Simulation summary

| compound | space group | case | method | remark | result |
|---|---|---|---|---|---|
| ordered MgGe0.5Si0.5N2 | #7 | uniaxially strained by +1.5% along [001] | HSE06@PBE | - | computed band gap 4.50 eV |
| SnGeO4 | Pnc2 | +1.5% biaxial strain in the (001) plane | PBE0@PBE | - | computed smallest direct gap 3.614 eV |
| AgCuIrRu | #99 | - | GGA-PBEsol | - | lowest optical phonon at the zone centre (negative if imaginary) 96.89 cm⁻¹ |
| TaNbCSi | #25 | - | r²SCAN | - | volume 14.6 Å³ per atom |
| Mn3FeSi4 | #146 | - | GGA-PBEsol | - | density of states within about 0.2 eV of the Fermi level 0.762 states/eV per atom; spin polarisation near the Fermi level -39.62 %; largest spin moment on one atom 0.801 μB |
| ordered Cd0.5Hg0.5Te | #115 | - | r²SCAN+SOC | doubtful: it includes the strain energy of another functional's geometry | formation energy -0.39 eV per atom |
| Zn2Ba | #74 | under biaxial strain of -3% in the (001) plane | PET-MAD-S 1.6 (machine-learned potential) | - | volume 27.6 Å³ per atom |
| ordered Ge1.5Si1.5N4 | #146 | - | vdW-DF-cx | doubtful: it includes the strain energy of another functional's geometry | formation energy -0.73 eV per atom |